Calculated properties

r2SCAN+rVV10 predicts that Fm-3m ScS(100) on Fm-3m ZrO2(111) (remark: this method failed a lab check: work of separation) has a work of separation of 0.718 J/m².
r2SCAN+rVV10 predicts that Zr(10-10) deposited on CaO(100) has a shortest distance across of 2.20 Å and an interface dipole of 3.08 eV.
r2SCAN+rVV10 predicts that P63/mmc Mg(0001) on Fddd RuAl2(001) has a shortest distance across of 2.59 Å and an interface dipole of -0.584 eV.
r2SCAN+rVV10 with HSE06 band edges predicts that I4/mmm Gd2BiO2(103) on R-3m RbDyS2(10-14) (remark: this method failed a lab check: a barrier's change between two metals on one substrate; 4f levels left out) has an electron barrier of 0.377 eV and a hole barrier of 2.76 eV.
r2SCAN+rVV10 gives RhSi(110) deposited on GeSe(100), lattice match 2 (remark: this method failed a lab check: work of separation) a work of separation of 0.742 J/m².
r2SCAN+rVV10 predicts that Ba3V2O8(0001) deposited on CaF2(111) has a work of separation of 0.363 J/m², a shortest distance across of 2.46 Å and an interface dipole of -1.50 eV.
r2SCAN+rVV10 gives Fd-3m NdPt2(111) on Fm-3m Cu(111), fit 3 a work of separation of 2.89 J/m², a shortest distance across of 2.42 Å and a contact potential of -0.915 eV.
r2SCAN+rVV10 gives Ti2GaN(0001) deposited on OsAs2(001), lattice match 2 a shortest distance across of 2.45 Å and an interface dipole of -0.0924 eV.
r2SCAN+rVV10 predicts that CsHgF3(100) deposited on GaSe(0001) (P6_3/mmc) has a work of separation of 0.450 J/m², a shortest distance across of 2.83 Å and an interface dipole of 0.762 eV.
r2SCAN+rVV10 with HSE06 band edges predicts that a film of B13C2(01-12) on BiFeO3(11-20) (remark: this method failed a lab check: a barrier's change between two metals on one substrate) has an electron barrier of 1.22 eV and a hole barrier of 2.16 eV.
r2SCAN+rVV10 predicts that Cmcm TiSi2(010) on Fm-3m Na2Se(110), fit 2 (remark: this method failed a lab check: work of separation) has a work of separation of 0.695 J/m².
r2SCAN+rVV10 gives Pt(111) deposited on LaSb(100) a work of separation of 2.72 J/m², a shortest distance across of 2.67 Å and a contact potential of 1.98 eV.
r2SCAN+rVV10 with HSE06 band edges predicts that a film of Hf3Te2(001) on TiPtGe(100) (remark: this method failed a lab check: a barrier's change between two metals on one substrate) has an electron barrier of 1.13 eV and a hole barrier of 0.377 eV.
r2SCAN+rVV10 with HSE06 band edges predicts that P212121 BaGeO3(001) on Fd-3m Si(110) has a valence offset (film less substrate) of -4.31 eV and a conduction offset (film less substrate) of 0.0836 eV.
r2SCAN+rVV10 with HSE06 band edges gives OsAl2(001) with a GaSb(110) overlayer, lattice match 3 a valence offset (film less substrate) of 0.653 eV and a conduction offset (film less substrate) of 0.233 eV.
r2SCAN+rVV10 with HSE06 band edges predicts that P63mc CdS(11-20) on P42/mnm Bi2MgO6(100) has a valence offset (film less substrate) of 0.936 eV and a conduction offset (film less substrate) of 2.06 eV.
r2SCAN+rVV10 gives Pm-3m CsCl(110) on Fm-3m Cs2SnCl6(110) a work of separation of 0.140 J/m², a shortest distance across of 3.52 Å and an interface dipole of -0.177 eV.
r2SCAN+rVV10 with HSE06 band edges gives ZnCr2O4(110) with an Ag3PO4(110) overlayer a valence offset (film less substrate) of 0.267 eV and a conduction offset (film less substrate) of -2.22 eV.
r2SCAN+rVV10 with HSE06 band edges gives P-3m1 BaMg2P2(10-11) on Pm-3m SrZrO3(100) a valence offset (film less substrate) of 2.81 eV and a conduction offset (film less substrate) of -0.278 eV.
r2SCAN+rVV10 with HSE06 band edges gives InP(100) with a monoclinic Al2O3(100) overlayer, lattice match 2 a valence offset (film less substrate) of -3.11 eV and a conduction offset (film less substrate) of 2.15 eV.
r2SCAN+rVV10 predicts that Co2MnGe(110) deposited on LaInO3(100) (remark: this method failed a lab check: work of separation) has a work of separation of 1.67 J/m².
r2SCAN+rVV10 predicts that Im-3m Li(100) on P-62m Pd2Ge(10-11), fit 2 has a work of separation of 2.24 J/m², a shortest distance across of 2.46 Å and a contact potential of -1.47 eV.
r²SCAN gives an amorphous SiO2/HfO2 stack with an oxide layer whose cations are 75% thorium and 25% tantalum (remark: a learned potential made the glass) a threshold shift of -0.427 V, an added thickness of 3.22 Å and an energy per cation from its crystalline oxide of 0.467 eV.
r2SCAN+rVV10 predicts that NdSF(001) deposited on AlO2H(100) has a work of separation of 0.358 J/m², a shortest distance across of 2.03 Å and an interface dipole of 0.391 eV.
r²SCAN gives the (010) face of eta2-CuAl a surface energy of 1.40 J/m2.
r2SCAN+rVV10 gives Ag(111) on top of ilmenite-structured MgTiO3(0001) (remark: this method failed a lab check: a work of adhesion's change between two substrates) a work of separation of 0.720 J/m², a work of adhesion (at most twice the metal's surface energy) of 0.720 J/m² and a contact angle of 115 degrees.
r2SCAN with HSE06 band edges gives a-HfSiO4 with a Ba overlayer (remark: a learned potential made the glass; doubtful) a hole barrier of 5.13 eV.
r2SCAN+rVV10 predicts that Na(110) deposited on Pd2Ge(10-10) has a work of separation of 1.49 J/m², a shortest distance across of 2.86 Å and a contact potential of -1.86 eV.
r2SCAN+rVV10 with HSE06 band edges predicts that a film of Pt2Si(112) on Ba3P2O8(01-15) (remark: this method failed a lab check: a barrier's change between two metals on one substrate) has an electron barrier of 3.48 eV and a hole barrier of 3.58 eV.
r2SCAN+rVV10 gives Ta2C(0001) deposited on cubic ZnS(100), lattice match 2 (remark: this method failed a lab check: work of separation) a work of separation of 2.64 J/m².
Experiment gives the interface of ZnSe with AlAs a valence band offset of 0.4 eV (AlAs's edge is the higher). HSE06 with spin–orbit coupling gives ZnSe/AlAs, coherently strained to (110)-oriented Ge a hole barrier from the first layer into the second of -0.527 eV, a computed first layer's gap of 2.32 eV and a computed second layer's gap of 1.97 eV.
r2SCAN+rVV10 gives MgO(100) deposited on InGaAs2(001) [zincblende (100)] a work of separation of 0.673 J/m², a shortest distance across of 2.02 Å and an interface dipole of -1.85 eV.